Computed values

Al3Zr in Pm-3m, interstitial Al, in an open site, not as a dumbbell, lowest such form found; PBEsol + dilute-defect thermodynamics (remark: not checked against measurements); effective (Arrhenius) formation energy at 300 °C (stoichiometric crystal): 3.60 eV; effective (Arrhenius) formation energy at 300 °C (0.2 at.% excess Al): 3.34 eV; effective (Arrhenius) formation energy at 300 °C (0.2 at.% excess Zr): 3.81 eV
amorphous form of InGaZnO4, O atom (neighbours Ga at 2.04 Å (which has 5 O), In at 2.12 Å (6 O), In at 2.13 Å (5 O), In at 2.49 Å (5 O); 2.61 Å from the defect) at an O vacancy (charge +1; the missing O was bonded to 3 In and 1 Zn; nearest metals In at 2.1 Å, In at 2.3 Å, In at 2.4 Å, Zn at 2.4 Å and Zn at 3.0 Å); HSE06 on r2SCAN geometries (remark: not checked against measurements; a learned potential made the glass; it may ionize in a larger cell; this form is never the stable one in HSE06); isotropic ¹⁷O hyperfine coupling: -100 MHz; principal ¹⁷O hyperfine value (smallest in size): -92.0 MHz; principal ¹⁷O hyperfine value (middle in size): -93.0 MHz; principal ¹⁷O hyperfine value (largest in size): -114 MHz
(0001)-oriented α-Al2O3 with a hydroxylated surface, 15.3 bridge-bonded OH per nm², reaction O-AlMe(OiPr)* → O-AlMe(OH)* + MeCH=CH2 (alkene elimination; following O-H* + AlMe2(OiPr) → O-AlMe(OiPr)* + CH4; the grafted Al is bonded to one O and one OH of the surface), A = 1.37 nm² per surface cell; rev-vdW-DF2//r2SCAN+rVV10 (remark: not checked against measurements); activation barrier: 2.02 eV; reverse barrier (from the adsorbed products): 1.59 eV
random diamond-cubic Ge0.75Sn0.25 alloy; r2SCAN meta-GGA; mean Bader charge of Ge: -0.08 e; mean Bader charge of Sn: 0.25 e
Si0.5Ge0.5(100)-(2×1), with one H on each dimer atom, recoil ejection of GeH from the surface, kick along the outward normal to the group GeH as a whole, which has 1 Ge-Ge and 2 Ge-Si bonds to the surface and whose Ge lies 1.46 Å below the highest atom, 1.22 nm² cell at 0 K; r2SCAN meta-GGA; length of its Ge-Ge bond to the surface (before the kick): 2.45 Å; mean length of its Ge-Si bonds to the surface (before the kick): 2.43 Å; Ge-H bond length within the group (before the kick): 1.54 Å; total Bader charge of the group (before the kick): -0.17 e
oxidation of the In–As bond in the InAs cluster model InCl2(H2O)-AsH2 by Br2 in aqueous solution, extra explicit H2O: 3, etchant: 1 mol/L, mechanism: one-step oxidation; PBE0-D3(BJ)/SMD//B3LYP-D4 (remark: this method missed its lab check; includes the metal's uptake of water; the metal may hold too few waters); Gibbs energy of the reactant complex relative to the separated reactants (25 °C): 8.2 kJ/mol; Gibbs energy of the product complex relative to the separated reactants (25 °C): -182.8 kJ/mol
one Fe atom on free-standing monolayer 1H-WS2 with two neighbouring S vacancies in the upper face, where it lands from below; r2SCAN+rVV10; Bader charge of Fe: 0.77 e; Hirshfeld moment of Fe: 2.75 μB; net spin moment: 2 μB; shortest Fe-S distance: 2.19 Å; shortest Fe-W distance: 2.61 Å
cobalt disilicide (CoSi2) in Fm-3m, Si-site Ru; LAK + defect scattering theory (remark: not checked against measurements); residual resistivity in the dilute limit: 22.7 μΩ cm per at.%
the reaction NH* → H* + N* on Ru(0001); harmonic transition-state theory on rev-vdW-DF2 (remark: this method missed its lab check on barriers); log10 of the forward rate constant in s⁻¹ (200 °C): 3.3; log10 of the forward rate constant in s⁻¹ (300 °C): 5.1; log10 of the forward rate constant in s⁻¹ (400 °C): 6.4; log10 of the backward rate constant in s⁻¹ (300 °C, per site at unit coverages): 2.5
gaseous Zr(OiPr)4, name: tetraisopropoxozirconium; ωB97M-V//ωB97X-D3(BJ); change in the cation's energy on relaxing from the neutral's geometry: -0.71 eV
initially clean Cu(110) after adsorption of 22.3 F atoms per nm², surface area of 0.72 nm² per cell; r2SCAN+rVV10 (remark: a rebuilt layer, which a real surface needn't reach); mean Bader charge before the modification (lifted surface Cu bonded to 4 F of the added atoms): 0.00 e; mean Bader charge after the modification (lifted surface Cu bonded to 4 F of the added atoms): 1.39 e
tetragonal (P42/nmc) HfO2 with Mg on 3.12% of the cation sites and compensating vacancies on 1.56% of the O sites, clamped to the polar phase's (111) plane at 0% biaxial strain, in its own lowest orientation, one quasi-random Hf31MgO63 cell; r2SCAN+rVV10 (remark: the tetragonal cell is distorted, and is tetragonal only on average); effective coordination number of Mg: 5.0; mean bond length of Mg: 2.063 Å; effective coordination number of Hf: 6.6; mean bond length of Hf: 2.130 Å; effective coordination number of O: 3.4; mean bond length of O: 2.131 Å
Σ67 (776)[1-10] symmetric tilt grain boundary in bcc Mo; r2SCAN meta-GGA; shortest Mo-Mo distance: 2.40 Å
bare β-Ga2O3(010) surface, reaction SiMe3(NMe2) → SiMe3* + NMe2* (dissociative adsorption), A = 1.37 nm² per surface cell; rev-vdW-DF2//r2SCAN+rVV10 (remark: r2SCAN+rVV10 missed its lab check on barriers); activation barrier (from the adsorbed state): 0.76 eV; transition-state energy (relative to the separated reactants): -1.00 eV; reverse barrier: 2.01 eV
argutite (germanium dioxide), Ge-site Sb, charge state +1, free-carrier scattering neglected, defect concentration 1 × 10²⁰ cm⁻³, directionally averaged; HSE06 (partly with r2SCAN force constants) + T-matrix and Boltzmann transport (remark: the same calculation in r2SCAN missed its lab check on dopants that give free carriers; the defect's scattering is probably a little low); lattice thermal conductivity at 300 K (free paths limited by boundaries to 20 nm): 14.4 W/(m K); lattice thermal conductivity at 300 K (free paths limited by boundaries to 100 nm): 25.5 W/(m K); lattice thermal conductivity at 300 K (free paths limited by boundaries to 1000 nm): 38.8 W/(m K)
Ru_Al substitution at the Σ5 (210)[001] STGB in Cu3Au-type Al3Sc, GB solute coverage = 0.89 atoms nm⁻²; RPBE (remark: not checked against measurements); segregation energy from the same sort of site in bulk Al3Sc (negative if bound) (most stable site): -0.85 eV
aqueous [VOCl(OH)3]²⁻, distorted trigonal bipyramidal, doublet; ωB97M-V/SMD//B3LYP-D4 with no outer waters; Wiberg bond order from V to Cl: 0.37; Wiberg bond order from V to oxo: 1.76; lowest Wiberg bond order from V to hydroxide: 0.58; highest Wiberg bond order from V to hydroxide: 0.59
a shorted capacitor of polar (Pca21) ZrO2 (111) between Rh(111) electrodes, 6 cation planes thick, fcc Rh strained to fit the film, abrupt single-domain model, polarization counted from cubic fluorite; r2SCAN+rVV10 (remark: not checked against measurements); out-of-plane polarization in the film's middle as a share of the bulk's: 107 %
interstitial H near the interface of amorphous Al2O3 on β-Ga2O3(-201), 4.0 Å into the β-Ga2O3 from interface 2, bonded to 1 O at charge +1, bonded to 2 Ga at charge -1, Fermi level at the VBM of β-Ga2O3, against H2 molecules; HISS (remark: one site in one model; not checked against measurements); formation energy (charge +1): -3.96 eV; formation energy (charge -1): 6.18 eV
elementary step SiClI3* + * → SiClI2* + I* on NiSi2(111) with Si termination; RPBE//rev-vdW-DF2 (remark: the reactant is unbound in this method, so this means little); activation barrier from the adsorbed reactant: 0.38 eV
loss of one F atom from adsorbed SiF3CH3 to the surface, forming SiF2CH3* and F*, on Si-terminated WSi2(112) in the tetragonal phase; optB88-vdW//rev-vdW-DF2 (remark: not checked against measurements); reaction energy (each species adsorbed separately): -0.83 eV
adsorbate-free Si(001)-(2×1), reaction In (adatom) + Si (top layer) → In (top layer) + Si (adatom) (incorporation of an adatom), A = 2.36 nm² per surface cell; rev-vdW-DF2//r2SCAN+rVV10 (remark: not checked against measurements; includes a change in the dimers' buckling and spins; includes a rearrangement of the surface); incorporation energy (negative if favourable): 0.85 eV
amorphous phase of In-Ga-Zn-O with 1:1:2 cation stoichiometry, O atom (bonded to 2 In, 1 Ga and 1 Zn; to 1 In, 1 Ga and 1 Zn without the defect; 3.69 Å from the defect) at an O vacancy (charge +2; the missing O was bonded to 1 In, 1 Ga and 2 Zn; nearest metals Zn at 2.4 Å, Zn at 2.4 Å, Ga at 2.6 Å, Zn at 3.3 Å and Ga at 3.4 Å); HSE06 on r2SCAN geometries (remark: such values missed their lab check; a learned potential made the glass; includes a lasting rearrangement of the glass); quadrupole coupling C_Q of ¹⁷O: -2.05 MHz
gaseous Ir(Me-amd)(CO), name: carbonyl(N,N'-dimethylacetamidinato)iridium; ωB97M-V without VV10//ωB97X-D3(BJ); dipole moment: 4.59 D
the aqueous cleavage of the Si-C bond of Si(CH2SiH3)(OH)2-CH2SiH3 (a cluster model of SiC or SiCO) by HF, 3 further explicit waters, etchant at 1 mol/L, dissociative path; PBE0-D3(BJ)/SMD//B3LYP-D4 (remark: this method missed its lab check; the change with temperature is unreliable); log10 of the Eyring rate per bond in s⁻¹ (80 °C, 1 mol/L of etchant): -9.7
gas-phase dissociation AlMeI → AlMe + I; B2GP-PLYP-D3(BJ)//ωB97X-D3(BJ) (remark: not checked against measurements); bond dissociation energy at 0 K: 2.22 eV
gas-phase reaction BCl3(CO) → BCl3 + CO; CCSD(T)//PBE0-D3(BJ); bond dissociation enthalpy at 298 K: -21.9 kJ/mol
elementary step CH2NH2* → CHNH2* + H* at the Co/Si-terminated (100) surface of CoSi; rev-vdW-DF2 (remark: this method missed its lab check; the barrier may be too low, as DFT didn't follow the whole path); activation barrier from the adsorbed reactant: 0.99 eV
c-boron arsenide, interstitial Ni, neutral charge state; HSE06 hybrid DFT; distance from Ni to B (the 4 nearest B): 2.11 Å; stretching force constant between Ni and B (the 4 nearest B): 3.8 eV/Å²; distance from Ni to As (the 6 nearest As): 2.45 Å; stretching force constant between Ni and As (the 6 nearest As): 2.8 eV/Å²
gas-phase reaction ZnCl(OMe) → ZnCl + OMe; a collision-limit estimate on CCSD(T)//PBE0-D3(BJ) (remark: not checked against measurements); log10 of an upper bound on the high-pressure rate constant in s⁻¹ (200 °C): -21.6; log10 of an upper bound on the high-pressure rate constant in s⁻¹ (300 °C): -14.8; log10 of an upper bound on the high-pressure rate constant in s⁻¹ (400 °C): -9.9
V in Im-3m, slip by [001] on (110); PBEsol on r2SCAN geometries (remark: not checked against measurements); unstable stacking fault energy (relaxed only along the normal): 1397 mJ/m²
reaction Rh(PF3)* → Rh* + PF3* on Si-terminated MnP-type RhSi(011) (axes b < a < c); r2SCAN+rVV10//rev-vdW-DF2 (remark: the same calculation in rev-vdW-DF2 missed its lab check); activation barrier from the adsorbed reactant: 1.59 eV